Relaxed structures from a DFT study of these cases:
- cleavage on the (010) plane of P (Cmce); black-phosphorus-type structure, axes a < c < b
- the (010) surface of P (Cmce); black-phosphorus-type structure, axes a < c < b, cut between atomic planes 3.22 Å apart

They can include metastable forms, forms that only their symmetry keeps from distorting, and reference structures, such as a clean host or a free molecule. Many lattices were held, and may come from another functional. Learned potentials proposed many of the starting structures, and made any amorphous part.

A slab (12 P atoms), relaxed in r2SCAN+rVV10 with the first 4 atoms held:
12
Lattice="3.3001 0 0 0 4.4635 0 0 0 25.3" pbc="T T F"
P 1.65 2.612 11.59
P 0 4.084 11.59
P 0 0.38 13.707
P 1.65 1.852 13.707
P 0 2.624 6.251
P 1.65 4.091 6.251
P 1.65 0.389 8.364
P 0 1.862 8.363
P 0 2.587 16.935
P 1.65 4.059 16.933
P 1.65 0.358 19.046
P 0 1.824 19.047
